DFT results

1. W2Mo2Se6TeS, freestanding sheet: DFT (LDA) (remark: doubtful: it includes the strain energy of another functional's geometry) mixing energy relative to isostructural WMoSe3Te and WMoSe3S sheets -4.659 meV/atom